Q: What does r²SCAN give for Ba2AlNbO6 in Fm-3m, no. 225 (+1% [111] uniaxial strain)?
A: The energy relative to the unstrained cell is 1.272 meV/atom and the uniaxial stress, positive in tension is 3.195 GPa.

Task: estimate the r²SCAN result for Mg7Se2Te5 in R3m (+1.8% shear strain between [11-20] and [0001]).
Answer: energy relative to the unstrained cell 0.395 meV/atom and shear stress 0.223 GPa

Q: What does MACE-MPA-0 (machine-learned potential) give for In5AlAs2Sb4 in P3m1, no. 156 ((0001) in-plane biaxial strain of -2%)?
A: The energy relative to the unstrained cell is 7.368 meV/atom and the mean in-plane stress, positive in tension is -1.823 GPa.

Task: estimate the MACE-MPA-0 (machine-learned potential) result for Cr2Mn3Al in P4/mmm, no. 123 ((001) in-plane biaxial strain of +3%, no out-of-plane cell relaxation).
Answer: energy relative to the unstrained cell 21.28 meV/atom and mean in-plane stress, positive in tension 8.875 GPa

Task: estimate the Tersoff (force field) result for SiC in P3m1, no. 156 ((11-20) in-plane biaxial strain of -1.5%).
Answer: energy relative to the unstrained cell 8.488 meV/atom and mean in-plane stress, positive in tension -9.232 GPa

Task: estimate the SevenNet-0 (machine-learned potential) result for Y3Ru2Ni in P4/mmm, no. 123 ((110) in-plane biaxial strain of +2%, no out-of-plane cell relaxation).
Answer: energy relative to the unstrained cell 10.42 meV/atom and mean in-plane stress, positive in tension 4.049 GPa

Q: What does r²SCAN+D3(BJ)-ATM give for KInC2O6 in R-3, no. 148 ((0001) in-plane biaxial strain of +1.6%)?
A: The energy relative to the unstrained cell is 2.305 meV/atom and the mean in-plane stress, positive in tension is 1.792 GPa.

Task: estimate the r²SCAN result for M'-type YTaO4 (shear strain of +4.5% between the [010] and [100] directions).
Answer: energy relative to the unstrained cell 5.743 meV/atom and shear stress 3.315 GPa